Simulation summary

compound  symmetry  theory  result
In8AuY2  P4/mmm, no. 123  r²SCAN  In 5p electron count per atom (filled states) 2.0; occupied In 5p band center relative to the Fermi level -3.41 eV
NaKCsF3  P2_1/m, no. 11  HSE  calculated bandgap 7.7 eV